r²SCAN+rVV10 gives rhombohedral In₂PbNaBr₆ (R3) a Vzz at the Na nucleus of 0.073 ×10²¹ V/m², an EFG asymmetry (Na) of 0.31, a magnitude of the Na quadrupole coupling constant of 0.184 MHz, a highest nuclear quadrupole resonance frequency of sodium of 0.093 MHz, a Vzz at the Pb nucleus of -1.07 ×10²¹ V/m² and an EFG asymmetry (Pb) of 0.76.
r²SCAN predicts that Y8C3NSe3 (R-3m) has a Vzz at the C nucleus of 0.36 ×10²¹ V/m², an EFG asymmetry (C) of 0.50, a Vzz at the N nucleus of 0.08 ×10²¹ V/m², an EFG asymmetry (N) of 0.00, a magnitude of the N quadrupole coupling constant of 0.042 MHz and a highest nuclear quadrupole resonance frequency of nitrogen of 0.031 MHz.
r²SCAN+rVV10 gives monoclinic Ba₂AsTe₄ (P2₁/m) a Vzz at the As nucleus of 10.7 ×10²¹ V/m², an EFG asymmetry (As) of 0.75, a magnitude of the As quadrupole coupling constant of 80.4 MHz and a highest nuclear quadrupole resonance frequency of arsenic of 43.8 MHz.
r²SCAN+rVV10 gives monoclinic U₂AgK₂Se₆ (C2/m) a Vzz at the K nucleus of -1.49 ×10²¹ V/m², an EFG asymmetry (K) of 0.42, a magnitude of the K quadrupole coupling constant of 2.17 MHz, a highest nuclear quadrupole resonance frequency of potassium of 1.11 MHz, a Vzz at the Ag nucleus of 2.27 ×10²¹ V/m² and an EFG asymmetry (Ag) of 0.46.